Calculated properties

crystal; space group; system; functional; remark; result; lab value
Hf₃Si; I4/mmm, no. 139; (100) surface, 8.2 Å slab; SCAN+rVV10; -; calculated energy gap 0.00 eV; -
Sc₈As₃Se₄; C2/m, no. 12; Sn atom occupying an As lattice site (Sn_{As}) (site 2 of 2), 1/6 substitution; r2SCAN; -; "lattice parameter a 10.89 Å; unit-cell parameter b 10.90 Å; unit cell dimension c 7.695 Å; ⟨d⟩ from the doped site to its 6 NNs 2.801 Å; ΔV_atom/V_atom 1.917 %"; -
CdZn₂Se₃; P3m1, no. 156; Ga atom occupying a Zn lattice site (Ga_{Zn}) (site 1 of 2), 1/8 substitution; PBEsol+D3; doubtful: it includes the strain energy of another functional's geometry; ΔE_sub 0.95 eV; -
Y3Ir7B2; C2/m; neutral B vacancy, 36-atom cell, from the pure elements; HSE06; doubtful: it includes the strain energy of another functional's geometry; formation enthalpy 1.91 eV; -
hexagonal Ni₃N; -; (112̄0) surface, 4.5 Å slab; GAM; doubtful: it includes the strain energy of another functional's geometry; surface energy per unit area 1.56 J m⁻²; -
Hf2TaS4Se2; P-3m1; Sb substituting for S (site 2 of 2), 1 in 16; r2SCAN; doubtful: it includes the strain energy of another functional's geometry; ΔE_sub 3.31 eV; -
Mg₂PdO₄; Cmmm, no. 65; Ir atom occupying a Pd lattice site (Ir_{Pd}), 1/4 substitution; HSE06; doubtful; "calculated width of the largest electronic gap close to EF 1.656 eV; calculated energy gap between occupied and unoccupied states 1.656 eV"; -
Ba₂LaO₃; Immm, no. 71; (001) surface, 11.5 Å slab; r2SCAN; -; surface energy per unit area 0.46 J m⁻²; -
Ba₃Ta₂O₇; I4/mmm, no. 139; -; LDA; -; electronic density of states near the Fermi level (within about 0.4 eV) 0.241 states/eV per atom; -
Ca₂AlSi; Amm2, no. 38; (010) surface, 19.9 Å slab; r2SCAN+D3(BJ)-ATM; -; WF 3.42 eV; -
URhIn; P6̄2m, no. 189; (101̄0) surface, 18.5 Å slab; PBEsol; -; WF 3.37 eV; -
Cd₄Hg₃Te₇; P1, no. 1; neutral Cd-on-Hg antisite defect (Cd_{Hg}) (site 3 of 3), simulation box of 28 atoms; r2SCAN; -; "calculated width of the largest electronic gap close to EF 0.482 eV; calculated energy gap between occupied and unoccupied states 0.482 eV"; -
NdIrSi₃; I4mm, no. 107; (100) surface, 8.4 Å slab; PBEsol; -; net magnetic moment μ 0.67 μB per atom; -
FeCoHfSi₂; I4̄m2, no. 119; (100) surface, 5.6 Å slab; PBEsol; -; surface energy per unit area 2.91 J m⁻²; -
Sr₂Ni₄Ga₃Sn; C222, no. 21; Fe atom occupying a Ni lattice site (Fe_{Ni}) (site 2 of 3), 1/12 substitution; r2SCAN; doubtful; total magnetic moment per cell 2.275 Bohr magnetons; -
CrMnIrSi; F4̄3m, no. 216; (110) surface, 4.1 Å slab; PBEsol+SOC; -; net magnetic moment μ 1.91 μB per atom; -
LuBiO₃; R3c, no. 161; (112̄0) surface, 8.8 Å slab; PBEsol; -; surface energy per unit area 1.06 J m⁻²; -
stannite Cu2CdGeSe4; I-42m; Sb substituting for Cd, 1 in 5; LDA; doubtful: the moment doesn't fit the electron count, so bands are partly filled on this k-mesh; "calculated width of the largest electronic gap close to EF 0.282 eV; calculated energy gap between occupied and unoccupied states 0.000 eV"; undoped Cu2CdGeSe4 (α, stannite type, I-42m): band gap = 1.29 eV
SrMg₂Ti₂O₇; Imm2, no. 44; neutral Sr self-interstitial (Srᵢ), simulation box of 24 atoms; r2SCAN; doubtful: the moment doesn't fit the electron count, so bands are partly filled on this k-mesh; "calculated width of the largest electronic gap close to EF 2.133 eV; calculated energy gap between occupied and unoccupied states 0.000 eV"; -
La₂AgCu₃; Fmmm, no. 69; Au atom occupying an Ag lattice site (Au_{Ag}), 1/6 substitution; PET-MAD-S 1.6 (machine-learned potential); -; ΔE_sub -1.16 eV; -
K₄Ag₂SbBi; Amm2, no. 38; neutral K vacancy defect (Vac_{K}) (site 2 of 2), simulation box of 32 atoms; r2SCAN+rVV10; -; "calculated width of the largest electronic gap close to EF 1.294 eV; calculated energy gap between occupied and unoccupied states 0.000 eV"; -
Hf₃Zr₂S₅Se₅; Cm, no. 8; two-dimensional structure, 1 ML; rev-vdW-DF2; -; harmonic mean of the directional hole effective masses 0.197 m0; -
ScGaN2; C2/m; (010) surface, 7.7 Å film; PBEsol; doubtful: the cell's symmetry or starting geometry may have kept it from a lower structure; ionisation energy 4.12 eV; -
NpI₃; Cmcm, no. 63; two-dimensional structure, 1 ML; HISS; -; electron affinity χ 3.74 eV; -